Crystal  Symmetry  Case  Method  Remark  Result
aluminum gallium arsenide (Al<sub>5</sub>GaAs<sub>6</sub>)  P31m  (10-10) slab, 18.2 Å thick film  r2SCAN+D3(BJ)-ATM  -  EA 3.86 eV
Fe<sub>6</sub>CoPtPd<sub>2</sub>Ni<sub>2</sub>  Cm  -  EAM (force field)  -  S-wave velocity of the polycrystalline material 2.123 km s⁻¹; elastic Debye temperature θ<sub>D</sub> 308.7 K
SrBiSbO<sub>6</sub>  P312  (11-20) slab, 8.2 Å thick film  PBEsol  -  E<sub>surf</sub> 1.14 J m-2
Pt<sub>2</sub>Pd<sub>2</sub>GeSi<sub>3</sub>  Pm  Bi<sub>Si</sub> (site 3 of 3), -1.6% biaxial strain in the (001) plane (indexed on the ordered cell), 16.7% Bi doping  PBEsol  -  unit cell dimension a 5.510 Å; lattice constant b 3.520 Å; length of lattice vector c 6.666 Å; ⟨d⟩ from the doped site to its 8 NNs 3.004 Å; atomic volume change ΔΩ/Ω<sub>0</sub> 8.892 %
cesium rubidium oxide (Cs<sub>3</sub>RbO<sub>2</sub>)  Pn-3m  -  PBEsol  -  E<sub>f</sub> -1.00 eV/atom
gallium phosphide (GaP)  -  thin (110)-oriented layer, thickness of about 10 Å, with substitution of the outermost P by Sb  PBE  doubtful  electron work function 3.91 eV
rock-salt ZrN  Fm-3m  (001) slab, 9.1 Å thick film  revPBE  -  electronic density of states near the Fermi level (within about 0.2 eV) 0.451 states/eV per atom
niobium telluride (Nb<sub>5</sub>Te<sub>4</sub>)  I4/m  (001) slab, 5.4 Å thick film  PBE  -  electron work function 4.02 eV
SrCaTi2O6  -  (100) film, about 8 Å thick  PBE0+D3(BJ)  -  computed lowest direct band-gap energy E<sub>dir</sub> 4.685 eV
gallium aluminum nitride (GaAl<sub>2</sub>N<sub>3</sub>)  P-3m1  -  PET-OMAD-S (machine-learned potential)  -  volume 8.7 Å³ per atom
SnPtS2Se2  C2/m  -  PBE+D3(BJ)  doubtful: the gap is so narrow that the bands may be inverted  harmonic average of the effective mass of holes over crystal directions 0.357 mₑ
titanium aluminum carbide (Ti<sub>3</sub>AlC<sub>2</sub>)  P6<sub>3</sub>/mmc  N<sub>C</sub>, 1 of 16 replaced  MACE-MPA-0 (machine-learned potential)  -  substitution energy E<sub>sub</sub> -1.66 eV
Si<sub>3</sub>C<sub>2</sub>Ge  C222<sub>1</sub>  (110) slab, 9.1 Å thick film  HSE03  -  computed lowest direct band-gap energy E<sub>dir</sub> 1.142 eV
aluminum indium oxide (Al<sub>3</sub>InO<sub>6</sub>)  R3  neutral Al<sub>i</sub>, 40-atom supercell, elemental reference states  vdW-DF-cx  doubtful: it includes the strain energy of another functional's geometry  formation energy E<sub>f</sub> 4.98 eV
TiTaAl4  Amm2  Zr substituting for Ti, 25% Zr  PBEsol  -  electronic density of states near the Fermi level (within about 0.4 eV) 0.424 states/eV per atom
yttrium scandium nitride (YSc<sub>4</sub>N<sub>5</sub>)  C2/m  (100) slab, 18.6 Å thick film  PBE  -  EA 3.58 eV